{"formula": "ScCmO3", "sg": "Pnma", "xc": "r2SCAN", "maximum atomic magnetic moment μ_max [μB]": 6.35, "magnetization [T]": 0.00, "E(lowest non-FM order) − E(FM) [meV per magnetic atom]": -12}